Calculations on the aqueous conversion of [Hf(C6H5O7)(OH)2(H2O)2]⁻ (capped octahedral, singlet, ligand bound by 1 alcohol O and 2 carboxyl O, protonated at carboxyl O) to [Hf(C6H6O7)(OH)3(H2O)]⁻ (octahedral, singlet, ligand bound by 1 alcohol O and 1 carboxyl O, protonated at carboxyl O ×2) (balanced by liquid water; ligand, in any protonation state: citrate) with LC-ωPBE-D3(BJ)/SMD//B3LYP-D4 with no outer waters (remark: not checked against measurements) yield a standard free energy change ΔG° at 25 °C of 4.7 kJ/mol.

With LC-ωPBE-D3(BJ)/SMD//B3LYP-D4 with no outer waters, we obtain for the aqueous conversion of [Mg(SO4)(H2O)5] (octahedral, singlet, ligand bound by 1 sulfuryl O) to [Mg(SO4)(H2O)4] (octahedral, singlet, ligand bound by 2 sulfuryl O) (balanced by liquid water; ligand, in any protonation state: sulfate) (remark: not checked against measurements) a standard free energy change ΔG° at 25 °C of 6.4 kJ/mol.

Calculations on the aqueous conversion of [Cu(C4H5NO4)(H2O)]⁻ (T-shaped, singlet, ligand bound by 1 amine N and 1 carboxyl O) to [Cu(C4H6NO4)(OH)]⁻ (linear, singlet, ligand bound by 1 amine N, protonated at carboxyl O) (balanced by liquid water; ligand, in any protonation state: L-aspartate) with r²SCAN-D4/SMD//B3LYP-D4 with no outer waters (remark: not checked against measurements) yield a standard free energy change ΔG° at 25 °C of -1.9 kJ/mol.

With PBE0-D3(BJ)/SMD//B3LYP-D4 with no outer waters, we obtain for the aqueous conversion of [Zn(C3H6NO2)(H2O)4]⁺ (octahedral, singlet, ligand bound by 1 amine N and 1 carboxyl O) to [Zn(C3H6NO2)(H2O)5]⁺ (octahedral, singlet, ligand bound by 1 amine N) (balanced by liquid water; ligand, in any protonation state: β-alaninate) (remark: not checked against measurements) a standard free energy change ΔG° at 25 °C of 27.2 kJ/mol.